Calculated properties

Q: What does DFT (r2SCAN) give for Sr<sub>4</sub>Sb<sub>3</sub> in No. 220?
A: The density of electronic states g(E) within roughly 0.4 eV on either side of the Fermi level is 0.752 states/eV per atom.

Task: estimate the r2SCAN+SOC result for a Zn<sub>4</sub>La(1 1 0) slab in No. 63 (21.3 Å thick) (remark: doubtful: it includes the strain energy of another functional's geometry).
Answer: specific surface energy 1.0 J/m²

Q: What does DFT-LDA give for Ni<sub>V</sub> in VLiRb<sub>2</sub>F<sub>6</sub> in No. 225 (substitution level 1/4)?
A: The spin polarization near E<sub>F</sub> is 78.49 %, the M<sub>tot</sub> per cell is 7.002 Bohr magnetons and the largest local magnetic moment (spin contribution) is 1.632 Bohr magnetons.

Task: estimate the PET-OMat-S (machine-learned potential) result for ordered Ba<sub>0.75</sub>Ca<sub>0.25</sub>ZnSn in No. 12.
Answer: heat of formation -0.5 eV atom⁻¹

Task: estimate the DFT (r2SCAN) result for Sn<sub>Ga</sub> (next to 8 Ga and 4 La) in Ga<sub>6</sub>ScLa in No. 123 (substitution level 1/24).
Answer: substitutional energy 0.1 eV

Task: estimate the DFT (r2SCAN) result for Ag substituting for Mg in CaMgScIn in F-43m (1 in 8).
Answer: lattice constant a 7.375 Å, average bond length at the dopant site (8 nearest neighbors) 3.084 Å and change in average atomic volume -0.883 %

Q: What does hybrid DFT (HSE06) give for a B<sub>2</sub>NP(1 0 0) slab in No. 115 (10.1 Å thick)?
A: The CBM depth below vacuum is 4.6 eV.

Task: estimate the DFT (r2SCAN) result for a (11-20) thin film of ordered In<sub>0.5</sub>Ga<sub>0.5</sub>P<sub>0.75</sub>As<sub>0.25</sub> (~10 Å thick, indexed on the ordered crystal's axes, outermost As replaced by Sb).
Answer: valence band maximum below the vacuum level 5.2 eV